First-principles data

| crystal | functional | remark | E_form [eV] |
|---|---|---|---|
| O_3c with Nb and Mg neighbors in HfO2 (Δμ(O) = −4.5 eV) | VASP (PBEsol, Makov-Payne) | Fermi level 2 eV below the conduction edge | 3.04 |